Computed values

| formula | symmetry | method | result |
|---|---|---|---|
| SrCaMgAs2 | Cmc21 | r²SCAN+rVV10 | Sr-projected mean phonon frequency 103 cm⁻¹; Ca-projected mean phonon frequency 181 cm⁻¹; Mg-projected mean phonon frequency 247 cm⁻¹; As-projected mean phonon frequency 139 cm⁻¹ |
| Li6CoO4 | P42/nmc | r²SCAN+U | Li-projected mean phonon frequency 453 cm⁻¹; Co-projected mean phonon frequency 209 cm⁻¹; O-projected mean phonon frequency 393 cm⁻¹ |
| MnSn2O6 | P42/mnm | r²SCAN+U | Mn-projected mean phonon frequency 337 cm⁻¹; Sn-projected mean phonon frequency 212 cm⁻¹; O-projected mean phonon frequency 474 cm⁻¹ |
| Ba2P7I | P21/m | r²SCAN+rVV10 | Ba-projected mean phonon frequency 77 cm⁻¹; P-projected mean phonon frequency 281 cm⁻¹; I-projected mean phonon frequency 76 cm⁻¹ |
| Ba2CuGaS4 | P21/m | DFT-r2SCAN | Ba-projected mean phonon frequency 84 cm⁻¹; Cu-projected mean phonon frequency 102 cm⁻¹; Ga-projected mean phonon frequency 180 cm⁻¹; S-projected mean phonon frequency 213 cm⁻¹ |
| Ca5VN5 | Pbcm | DFT-r2SCAN | Ca-projected mean phonon frequency 219 cm⁻¹; V-projected mean phonon frequency 385 cm⁻¹; N-projected mean phonon frequency 434 cm⁻¹ |
| CaCd2 | Imma | DFT-r2SCAN | Ca-projected mean phonon frequency 132 cm⁻¹; Cd-projected mean phonon frequency 87 cm⁻¹ |
| V2O3F | Amm2 | r²SCAN+U | V-projected mean phonon frequency 309 cm⁻¹; O-projected mean phonon frequency 444 cm⁻¹; F-projected mean phonon frequency 310 cm⁻¹ |
| LiGe2N3 | Cmc21 | DFT-r2SCAN | Li-projected mean phonon frequency 402 cm⁻¹; Ge-projected mean phonon frequency 283 cm⁻¹; N-projected mean phonon frequency 594 cm⁻¹ |
| zinc monoarsenide | P-1 | DFT-r2SCAN | Zn-projected mean phonon frequency 133 cm⁻¹; As-projected mean phonon frequency 164 cm⁻¹ |
| copper cadmium germanium selenide | Pmn21 | DFT-r2SCAN | average phonon wavenumber 143 cm⁻¹; Debye temperature from the mean phonon frequency 273 K; width of the widest forbidden frequency range between phonon bands 48 cm⁻¹; E_ZPE 26.5 meV atom⁻¹; constant-volume specific heat (Cv, 298 K) 0.303 kJ/(kg K) |
| CsPr(CO3)2 | P-1 | DFT-r2SCAN | Cs-projected mean phonon frequency 66 cm⁻¹; Pr-projected mean phonon frequency 140 cm⁻¹; C-projected mean phonon frequency 1003 cm⁻¹; O-projected mean phonon frequency 488 cm⁻¹ |
| CuFe2(AsO4)2(OH)2 | P-1 | r²SCAN+U | Cu-projected mean phonon frequency 207 cm⁻¹; Fe-projected mean phonon frequency 251 cm⁻¹; H-projected mean phonon frequency 1657 cm⁻¹; As-projected mean phonon frequency 328 cm⁻¹; O-projected mean phonon frequency 461 cm⁻¹ |
| Ta4CN | C2/m | DFT-r2SCAN | Ta-projected mean phonon frequency 153 cm⁻¹; C-projected mean phonon frequency 642 cm⁻¹; N-projected mean phonon frequency 528 cm⁻¹ |
| Rb2LiNiCl6 | P-3m1 | r²SCAN+U+rVV10 | average phonon wavenumber 149 cm⁻¹; Debye temperature from the mean phonon frequency 286 K; width of the widest forbidden frequency range between phonon bands 55 cm⁻¹; E_ZPE 27.7 meV atom⁻¹; constant-volume specific heat (Cv, 298 K) 0.526 kJ/(kg K) |
| Ba3SrMg2Si4O14 | Cm | DFT-r2SCAN | Ba-projected mean phonon frequency 107 cm⁻¹; Sr-projected mean phonon frequency 130 cm⁻¹; Mg-projected mean phonon frequency 354 cm⁻¹; Si-projected mean phonon frequency 585 cm⁻¹; O-projected mean phonon frequency 470 cm⁻¹ |